First-principles data

formula; space group; case; theory; remark; result
FrHgLiS2; I-4m2, #119; -; r2SCAN meta-GGA; -; static dielectric constant 13.3
In2MgSe6Zn2; P1, #1; (100)-plane biaxial strain: -2%; MACE-MPA-0 (machine-learned potential); -; "energy relative to the unstrained cell 4.342 meV/atom; mean in-plane stress, positive in tension -1.279 GPa"
Al2RuY; Cmcm, #63; -; DFT (PBEsol); -; lowest optical phonon at the zone centre (negative if imaginary) 90.65 cm⁻¹
AuK3O2Rb2Te; Pmm2, #25; -; SCAN+rVV10; -; volume 30.8 Å³/atom
ZrWGeS6; P3m1; -; rVV10; without LO-TO splitting; highest zone-center phonon 371 cm-1
N2VW2Zr; Amm2, #38; -; DFT (PBEsol); -; formation energy -0.65 eV/atom
Na2NbO4Tl; I-42m, #121; under biaxial strain of -3% in the (001) plane, other dimensions fixed; MACE-MPA-0 (machine-learned potential); doubtful: it relaxed to a cell whose proportions differ from the given one's by over 8%; "energy relative to the unstrained cell 11.47 meV/atom; mean in-plane stress, positive in tension -3.689 GPa"
In4AlP4Sb; Imm2; -; HSE06 hybrid DFT; -; formation energy -0.34 eV/atom